{"formula": "Sn3Cd2HgTe6", "sg": "P3m1", "xc": "LDA", "remark": "doubtful: it includes the strain energy of another functional's geometry", "formation enthalpy [eV per atom]": -0.1}
{"formula": "disodium hexasulfide", "sg": "#44", "xc": "AM05", "remark": "doubtful: it includes the strain energy of another functional's geometry", "formation enthalpy [eV per atom]": -0.4}
{"formula": "ZnPSe3", "sg": "#148", "xc": "r2SCAN+rVV10", "formation enthalpy [eV per atom]": -0.4}
{"formula": "BaSb2B2O7", "sg": "#155", "xc": "RPA@r2SCAN", "remark": "doubtful: it includes the strain energy of another functional's geometry", "formation enthalpy [eV per atom]": -2.3}
{"formula": "La2Pd2Sn", "sg": "Immm", "xc": "r²SCAN", "formation enthalpy [eV per atom]": -1.0}
{"formula": "AuBiAs", "sg": "P3m1", "xc": "SevenNet-l3i5 (machine-learned potential)", "formation enthalpy [eV per atom]": 0.0}
{"formula": "ZrHfPt", "sg": "#129", "xc": "GGA-PBEsol", "formation enthalpy [eV per atom]": -0.7}
{"formula": "NaAuSnSe2", "sg": "#13", "xc": "revTPSS", "remark": "doubtful: it includes the strain energy of another functional's geometry", "formation enthalpy [eV per atom]": -0.5}